First-principles data

r2SCAN meta-GGA predicts that the (101) surface plane of tetragonal Ta$_{2}$La$_{3}$N$_{6}$ (I4/mmm) has a surface energy σ of 1.33 J/m2.

r2SCAN meta-GGA gives the (001) surface of Sr3Ga2O6 (I4/mmm) a surface energy σ of 0.75 J/m2.